Calculated properties

monoclinic PtCu2Al4 [No. 12]; r2SCAN; mean distance from the Pt site to its 12 nearest neighbours: 2.736 Å
MoIr3Pt2 [C2/m]; PBEsol; mean distance from the Pt site to its 12 nearest neighbours: 2.739 Å
monoclinic Fe3CoPt4 [No. 12]; PBEsol; mean distance from the Pt site to its 12 nearest neighbours: 2.660 Å
MnFePt3Ni3 [C2/m]; PBEsol; mean distance from the Pt site to its 12 nearest neighbours: 2.621 Å
monoclinic V5Pt7 [No. 12]; PBEsol; mean distance from the Pt site to its 12 nearest neighbours: 2.711 Å
monoclinic Pt3Cu7 [No. 8]; PBEsol; mean distance from the Pt site to its 12 nearest neighbours: 2.666 Å
monoclinic Co2Pt2Ni3 [No. 8]; r2SCAN; mean distance from the Pt site to its 12 nearest neighbours: 2.587 Å
monoclinic Co3Ni4Pt [No. 10]; PBEsol; mean distance from the Pt site to its 12 nearest neighbours: 2.534 Å
monoclinic FeCoPt4 [No. 11]; r2SCAN; mean distance from the Pt site to its 12 nearest neighbours: 2.730 Å
monoclinic VPt4 [No. 12]; PBEsol; mean distance from the Pt site to its 12 nearest neighbours: 2.742 Å
Co3Pt2Cu2 [C2/m]; PBEsol; mean distance from the Pt site to its 12 nearest neighbours: 2.612 Å
monoclinic PtAu5 [No. 10]; PBEsol; mean distance from the Pt site to its 12 nearest neighbours: 2.871 Å